CaHg5 in F-43m
functional: PBE+D4
cell volume per atom: 25.7 Å^3/atom

Ca2BiNbO6 in Amm2
functional: AM05
cell volume per atom: 21.2 Å^3/atom